Computed values

- hBN with C on B(-1,0) B(1,1) N(0,0) N(1,0) at (−1, −1)% strain: r2SCAN Berry phase and orbital centroids Stark dipole 13.8 D